Compound; Case; Functional; Remark; Shortest H-Si bond length between adsorbate and surface [Å]; Largest change in Br-H bond length on adsorption [Å]
HBr adsorbed on the bare (111) surface of Si in a (2×2) adatom plus rest-atom reconstruction; undissociated, 0.65 molecules/nm²; r2SCAN+rVV10; at best metastable, as a reacted form is lower in r2SCAN+rVV10; 1.84; 0.210